Computed values

derived from DFT (r2SCAN) run on NaInTe₂ (I4/mcm) finished: band gap of the r2SCAN run from which G0W0 starts = 1.04 eV
derived from DFT (r2SCAN) run on Li₂MgSiS₄ (Pmn2₁) finished: band gap of the r2SCAN run from which G0W0 starts = 3.81 eV
derived from DFT (r2SCAN) run on sphalerite-type CdTe finished: band gap of the r2SCAN run from which G0W0 starts = 1.22 eV
derived from DFT (r2SCAN) run on Ag₂Ga₂TeS₃ (C2) finished: band gap of the r2SCAN run from which G0W0 starts = 1.33 eV
derived from DFT (r2SCAN) run on InPS₄ (I4̄) finished: band gap of the r2SCAN run from which G0W0 starts = 2.95 eV
derived from DFT (r2SCAN) run on TlYS₂ (R3̄m) finished: band gap of the r2SCAN run from which G0W0 starts = 1.77 eV
DFT (r2SCAN) run on Cu3SiO4 (I-42m) finished: band gap of the r2SCAN run from which G0W0 starts = 0.11 eV
derived from DFT (r2SCAN) run on Ra₈Bi₄O₁₇ (Cm) finished: band gap of the r2SCAN run from which G0W0 starts = 1.35 eV
derived from DFT (r2SCAN) run on Y₂Si₂O₇ (Fd3̄m) finished: band gap of the r2SCAN run from which G0W0 starts = 5.57 eV
derived from DFT (r2SCAN) run on Dy2Sn2O7 (Fd-3m) (remark: 4f levels left out) finished: band gap of the r2SCAN run from which G0W0 starts = 3.66 eV
DFT (r2SCAN) run on Li₂NiO₂ (P3̄m1), start: r²SCAN finished: band gap of the r2SCAN run from which G0W0 starts = 2.97 eV
derived from DFT (r2SCAN) run on Sr₉Ag₂Zn₄O₁₄ (C2/m) finished: band gap of the r2SCAN run from which G0W0 starts = 2.47 eV